Calculated properties

[HSE06] MnSrPF (space group P4/nmm, no. 129), wavelength: 179: index of refraction at λ = 179 nm (HSE06) = 1.87, HSE06 birefringence at 179 nm = 0.166